Computed values

According to r2SCAN meta-GGA, a Ga atom (bonded to 4 O; 3.81 Å from the defect) at an O vacancy (charge 0; the missing O was bonded to 2 In, 1 Ga and 1 Zn; nearest metals Zn at 1.5 Å, Ga at 1.7 Å, In at 2.2 Å, In at 2.7 Å and In at 3.2 Å) in amorphous multicomponent oxide with In, Ga and Zn cations in a mole ratio of 3:2:1 (remark: such values missed their lab check; a learned potential made the glass; the sign means little, as η is near 1) has a C_Q(⁷¹Ga) of -16.8 MHz and an EFG asymmetry parameter η of 0.98.
At the r2SCAN-D4//ωB97X-D3(BJ) level, the gas-phase ligand exchange MoOF4 + SiH2I2 → MoOF3I + SiH2FI (remark: not checked against measurements) shows a 298 K reaction enthalpy of -29.5 kJ/mol.
According to r2SCAN on HSE06 geometries, mercury at the titanium position (HgTi) in rutile TiO₂ (charge -1, spin 1/2, about Ci symmetry, nucleus: O with 3 Ti at 1.95 to 1.96 Å, 4.55 Å from the atom with the most spin, mean of 2 alike) (remark: this charge is never the stable one) has a ¹⁷O quadrupole coupling constant of 1.21 MHz and a spin density integrated over the atom's Voronoi cell of 0.005 electrons.
According to r2SCAN+rVV10, the short-circuited W(110)/Pca2_1-Hf₀.₅Zr₀.₅O₂(001)/W(110) heterostructure (8 cation planes thick, ordered alloy, bcc W strained to the film, abrupt single-domain model, polarization referenced to cubic fluorite, at the top interface all outermost cations replaced by Ta and 1/2 O added per outermost cation, P pointing away from the top interface) (remark: not checked against measurements) has an internal electric field along the film normal (positive along the polarization) of 0.0 MV/cm.
According to r2SCAN+rVV10, the band of the Mo-F stretch of F bonded to Mo and Ru (mixed with the skeletal bend at Mo bonded to five F and three Ru; skeletal bend at Ru bonded to F and 9 Ru; the lower in wavenumber of 2 such; one mode per cell) at the reacting site after the step MoF6 → MoF5* + F* on bare Ru(0001) surface (slab model with a cell area of 1.0 nm²) (remark: the product may have lower forms) has an average interatomic distance in the bonds that stretch of 2.108 Å, a bond-parallel Cartesian force constant k∥ between the two bonded atoms of 3.6 eV/Å² and a fraction of the band's vibrational character from the assigned motion of 41 %.
According to DFT (PBEsol), the band of the symmetric N-H stretch of weakly hydrogen-bonded NH2 bonded to Si (3 modes per cell) at the reacting site before the step N-H* + Si(nPr)(OMe)3 → N-Si(nPr)(OMe)2* + MeOH on β-Si₃N₄(0001) (NH₂: 6.0 nm⁻², NH: 6.0 nm⁻²) (slab model with a cell area of 1.5 nm²) has an average interatomic distance in the bonds that stretch of 1.023 Å.
According to LAK on r2SCAN geometries, an H atom (of a hydroxyl; nearest O at 0.971 and 2.59 Å; its O has Zn at 2.04 Å (which has 4 O), Ga at 2.13 Å (6 O), In at 2.47 Å (5 O)) at interstitial H (charge -1; as a hydroxyl; nearest metals Zn at 2.4 Å, Ga at 2.4 Å, In at 2.7 Å, Zn at 2.8 Å and Zn at 2.8 Å) in amorphous multicomponent oxide with In, Ga and Zn cations in a mole ratio of 1:3:2 (remark: such values missed their lab check, which had only other elements; a learned potential made the glass; metals trap two of the electrons, and in HSE06 such forms are almost never as stable as charge +1) has a C_Q (e²qQ/h) of ²H of 0.290 MHz and an EFG asymmetry parameter η of 0.04.
At the DFT (PBEsol) level, the band of the rock of CH3 bonded to C (the highest in wavenumber of 3 such; 4 modes per cell) at the reacting site after the step O-H* + Mo(NtBu)2(NMe2)2 → O-Mo(NtBu)2(NMe2)* + HNMe2 on Q³ α-cristobalite SiO₂(101) surface (4.9 SiOH nm⁻²) (slab model with a cell area of 1.6 nm²) (remark: not checked against measurements; the product may have lower forms) shows a per-cell infrared absorption intensity for light polarized normal to the surface of 2.2 km/mol.
At the ωB97M-V/SMD//B3LYP-D4 level, the first transition state in the aqueous cleavage of the In-N bond of In(OH)F(H2O)-NHIn(OH)2(H2O) (a cluster model of InN) by H3PO4 (3 further explicit waters, etchant at 1 mol/L, a path on which the metal first binds the new group; at this point: In-O forms) shows a Wiberg index of the scissile In–N bond to the leaving group of 0.48, a net atomic charge of the indium centre from intrinsic atomic orbitals of 1.60 e, a leaving-nitrogen IAO charge of -0.99 e and a WBI of the forming In–O bond of 0.10.
According to r2SCAN meta-GGA, an O atom (bonded to 3 In; 3.30 Å from the defect) at interstitial H (charge -1; as H on metal; nearest metals Ga at 1.6 Å, Ga at 1.9 Å, Zn at 3.1 Å, In at 3.1 Å and Ga at 3.4 Å) in amorphous multicomponent oxide with In, Ga and Zn cations in a mole ratio of 2:1:2 (remark: such values missed their lab check; a learned potential made the glass; usually not the lowest form at this charge; includes a lasting rearrangement of the glass) has a ¹⁷O quadrupolar coupling constant C_Q of 3.86 MHz and an EFG asymmetry parameter η of 0.25.
According to r2SCAN-D4/SMD//B3LYP-D4 with 12 explicit outer waters, the aqueous equilibrium [Bi(C6H4O2)(H2O)3]⁺ + C6H4O2²⁻ ⇌ [Bi(C6H4O2)2(H2O)]⁻ + 2 H2O (ligand, in any protonation state: catecholate) (remark: the same calculation in ωB97M-V/SMD missed its lab check; the method's mean absolute error on like measurements is 2.9 log units) has a binding constant expressed as log10 K at 25 °C of 13.1.
At the r2SCAN with semicore states level, a Ga atom (bonded to 4 O at 1.78 to 1.92 Å) in amorphous multicomponent oxide with In, Ga and Zn cations in a mole ratio of 2:1:3 (no defects, quench #7) (remark: such values missed their lab check; a learned potential made the glass) shows a C_Q(⁷¹Ga) of 20.2 MHz.
According to harmonic transition-state theory on RPBE//rev-vdW-DF2, the MoSi₂(110) surface step SiCl₃I(a) → SiCl₂I(a) + Cl(a) (tetragonal phase, Mo/Si-terminated) (remark: the barrier may be too low, as DFT didn't follow the whole path) has a base-10 logarithm of the forward reaction rate constant in s⁻¹ at 200 °C of 9.2, a base-10 logarithm of the forward reaction rate constant in s⁻¹ at 300 °C of 9.8, a base-10 logarithm of the forward reaction rate constant in s⁻¹ at 400 °C of 10.2, a log10 kb (s⁻¹ per site, unit coverages) at 300 °C of 3.7 and a base-10 logarithm of the reactive sticking coefficient at 300 °C of -0.8.
At the r2SCAN meta-GGA level, an O atom (neighbours Ga at 1.87 Å (which has 5 O), Ga at 1.88 Å (3 O), In at 2.08 Å (5 O); 2.57 Å from the defect) at an O vacancy (charge 0; the missing O was bonded to 1 In and 2 Ga; nearest metals Ga at 1.6 Å, Ga at 1.6 Å, In at 2.9 Å, Ga at 3.1 Å and Zn at 3.1 Å) in amorphous multicomponent oxide with In, Ga and Zn cations in a mole ratio of 1:2:1 (remark: not checked against measurements; a learned potential made the glass; with the core hole its sign may differ) shows an initial-state oxygen 1s core-electron binding energy minus its mean value in the film without defects of -0.09 eV and an O 1s BE shift (initial state only, same atom, defective minus pristine) of 0.30 eV.
At the DD-r2SCAN level, hydrogen at an interstitial site next to nitrogen on the oxygen site (Hᵢ–N_O) in Si₂N₂O (#36) (most stable configuration of each charge state) (remark: the pair may not be bound; not checked against measurements) shows a defect relaxation volume in charge state -2 at EF = E_VBM of 11.3 Å^3, a V_rel (q = -2, EF = CBM) of -9.0 Å^3, a strain derivative of the defect formation energy, dE_f/dε, for biaxial tension in the (001) plane, q = -2, EF at the VBM of -246 meV/% and a linear coefficient of E_f(ε) for uniaxial stress in the [100] direction, ε > 0 in tension, charge state -2, εF at the VBM of -190 meV/%.
According to HSE06 hybrid DFT, a nitrogen vacancy next to sulfur at the nitrogen position (VN–SN) in AlN (most stable configuration of each charge state) (remark: not checked against measurements) has a change in charged-state formation energy at EF = VBM, q = +1, hydrostatic ΔV/V = -1.5% of 234 meV, a change in charged-state formation energy at EF = VBM, q = +1, hydrostatic ΔV/V = +1.5% of -237 meV, a change in defect formation energy at -2% biaxial strain in the (001) plane for charge state +1, with the Fermi level at the VBM of 200 meV, a change in defect formation energy at +2% biaxial strain in the (001) plane for charge state +1, with the Fermi level at the VBM of -296 meV, a change in defect formation energy at -1% strain under uniaxial stress along [100] for charge state +1, most favorable orientation, Fermi level at the VBM of 0 meV and a change in defect formation energy at +1% strain under uniaxial stress along [100] for charge state +1, most favorable orientation, Fermi level at the VBM of -87 meV.
At the LDA on r2SCAN+rVV10 geometries level, (0001)-oriented wurtzite ZnO between short-circuited tantalum-terminated TaC(111) electrodes (film with 8 cation planes, rocksalt TaC coherently strained to it, no domain walls) (remark: the same calculation in HSE06 missed its lab check; an interface reacted; sensitive to the k-mesh; carriers spilled into the film in r2SCAN+rVV10, so barriers and fields reflect a pinned band edge, not the interface) shows an electron barrier height for polarization directed away from the interface of -1.01 eV, an electron SBH at the interface on the head side of the polarization vector of -0.26 eV, a hole barrier Φh at the interface with negative bound polarization charge of 1.76 eV and a hole Schottky barrier height with polarization pointing toward the interface of 1.01 eV.
At the r2SCAN+rVV10 level, Ni_3 on θ-TaN(0001) terminated by 1 ML NH at the next N sites (unreacted adsorbed state) (remark: this method missed its lab check; rests on an intact structure that is metastable against reacting with the surface; the program warned about an electronic state; the slab's magnetism may be an artefact; an idealized termination) shows an energy difference between heaped or upright and flat-lying structures (former minus latter) of 1.13 eV.
According to rev-vdW-DF2, the N₂O adsorbate on Mo(110) precovered with ethylcyclopentadienyl at an areal density of 2.3 nm⁻² (periodic surface cell of 1.75 square nanometres) (remark: an adsorbed state may be short-lived; it may split as it lands) has a net charge of the adsorbed species by Bader analysis of -1.69 e, a work function shift upon adsorption of 0.29 eV and a highest adsorbate normal-mode frequency (harmonic approximation) of 998 1/cm.
At the r2SCAN with semicore states level, a Ga atom (bonded to 4 O at 1.81 to 1.94 Å) in In-Ga-O in the amorphous phase (In:Ga at. ratio 1:5) (no defects, quench #7) (remark: such values missed their lab check; a learned potential made the glass) shows a C_Q(⁷¹Ga) of 17.7 MHz.
At the r2SCAN meta-GGA level, Pb on Y's site in YAG (Y3Al5O12) (Ia-3d) shows a Pb–O nearest-neighbour bond length for charge +1 of 2.24 Å, a displacement of Pb from the lattice site in charge state +1 of 0.01 Å, a Pb–O nearest-neighbour bond length for charge 0 of 2.36 Å and a displacement of Pb from the lattice site in charge state 0 of 0.00 Å.
According to LAK ΔSCF on r2SCAN geometries, an In atom (neighbours O at 2.18, 2.19, 2.20, 2.20 and 2.23 Å; H at 1.92 Å; nearest metal In at 3.03 Å; 1.92 Å from the defect) at an O vacancy holding one H (charge -1; as H on metal; the missing O was bonded to 3 In; nearest metals In at 1.7 Å, In at 1.9 Å, In at 2.2 Å, In at 3.3 Å and In at 3.7 Å) in In-Zn-O in the amorphous phase (In:Zn at. ratio 2:1) (remark: not checked against measurements; a learned potential made the glass; it may ionize in a larger cell; metals trap two of the electrons, and in HSE06 such forms are almost never as stable as charge +1; without the cell's charged background, about 0.2 eV higher per unit of positive charge) has an In 3d core-level shift (CLS) from the mean In binding energy in the pristine film of 0.34 eV.
According to rev-vdW-DF2, an adsorbed layer of NH₂ on Al-terminated NiAl(100) (periodic surface cell of 1.0 square nanometres) (remark: not checked against measurements) has an integral formation energy per adsorbate at 1.0 nm⁻², NH₃(g)/H₂(g) references of -1.77 eV, an integral formation energy per adsorbate at 4.0 nm⁻², NH₃(g)/H₂(g) references of -1.57 eV, an integral formation energy per adsorbate at 6.0 nm⁻², NH₃(g)/H₂(g) references of -1.42 eV, an integral formation energy per adsorbate at 8.0 nm⁻², NH₃(g)/H₂(g) references of -1.29 eV, an integral formation energy per adsorbate at 10.0 nm⁻², NH₃(g)/H₂(g) references of -1.17 eV and an integral formation energy per adsorbate at 12.1 nm⁻², NH₃(g)/H₂(g) references of -1.07 eV.
According to transition-state theory on CCSD(T)//PBE0-D3(BJ), the gas-phase reaction TaMe5 + HF → TaMe4F + CH4 (remark: not checked against measurements; the reactants first form a complex; the barrier from the reactants' complex may be much higher) has a common logarithm of the pseudo-unimolecular rate constant in s⁻¹ at 200 °C with the co-reactant at 100 Pa of 2.6, a common logarithm of the pseudo-unimolecular rate constant in s⁻¹ at 300 °C with the co-reactant at 100 Pa of 2.6 and a common logarithm of the pseudo-unimolecular rate constant in s⁻¹ at 400 °C with the co-reactant at 100 Pa of 2.5.